SSeSn, two-dimensional crystal, +2.4% uniaxial strain along a shortest lattice vector | GGA-PBEsol (remark: doubtful) | ionization potential: 6.3 eV